{"compound": "SnGe4Se4Te", "space_group": "R3m", "method": "PBEsol", "ΔHf [eV per atom]": -0.24}
{"compound": "BaGa2S2Se2", "space_group": "Cccm", "system": "using the BaAl2S2Se2 cell parameters", "method": "r2SCAN", "mean nearest-neighbour distance [angstrom]": 2.465, "⟨dNN⟩ (Ga site, 4-fold coordination) [angstrom]": 2.354}
{"compound": "CaPdO3", "space_group": "R-3", "method": "PBEsol", "remark": "doubtful", "reciprocal of the direction-averaged inverse hole effective mass [m_0]": 3.643}
{"compound": "MgLu2GeO6", "space_group": "R3", "system": "-1.2% biaxial strain in the (0001) plane", "method": "r2SCAN", "softest optical mode frequency at q = 0 (negative if unstable) [1/cm]": 128.3, "ε∞ (isotropic average)": 3.831, "direction-averaged n(0)": 1.957, "ne − no": -0.035}
{"compound": "Au2Cd3", "space_group": "P-3m1", "method": "r2SCAN", "remark": "without LO-TO splitting", "highest-frequency Γ mode without LO–TO splitting [1/cm]": 150}
{"compound": "RbPbSbBr2Cl4", "space_group": "C2", "method": "PBEsol", "ΔHf [eV per atom]": -1.21}
{"compound": "Ti3TaSi2", "space_group": "Cmmm", "method": "r2SCAN", "intrinsic resistivity at 300 K [μΩ·cm]": 48.2}
{"compound": "In3GaSbAs3", "space_group": "Amm2", "method": "PBEsol", "ΔHf [eV per atom]": -0.18}
{"compound": "CrGa2O4", "space_group": "P-3m1", "method": "LDA+U", "electronic DOS in a window of about ±0.2 eV centered on the Fermi energy [states/eV per atom]": 0.326, "spin polarisation near the Fermi level [%]": 75.52, "maximum local spin moment [μ_B]": 3.323}
{"compound": "γ′-GaSe", "system": "3 GPa", "method": "HSE06+D3", "theoretical band gap Eg [eV]": 1.63, "measured": "GaSe (phase not stated) at ambient pressure: band gap 2.03 eV"}
{"compound": "Al3P2As", "space_group": "I-4m2", "system": "+1.5% biaxial strain in the (001) plane", "method": "PET-OMat-S (machine-learned potential)", "remark": "without LO-TO splitting", "highest-frequency Γ mode without LO–TO splitting [1/cm]": 421}
{"compound": "LaAl2Sb", "space_group": "P4/mmm", "method": "MACE-MPA-0 (machine-learned potential)", "incompressibility [GPa]": 60}